{"formula": "Mg3Si9B36C", "sg": "R3m", "case": "holes", "xc": "HSE06 + spin-orbit coupling", "Seebeck coefficient at 300 K and a carrier concentration of 1e+18 cm⁻³ [μV K⁻¹]": 594, "Seebeck coefficient at 300 K and a carrier concentration of 1e+19 cm⁻³ [μV K⁻¹]": 396, "Seebeck coefficient at 300 K and a carrier concentration of 1e+20 cm⁻³ [μV K⁻¹]": 203, "Seebeck coefficient at 300 K and a carrier concentration of 1e+21 cm⁻³ [μV K⁻¹]": 46}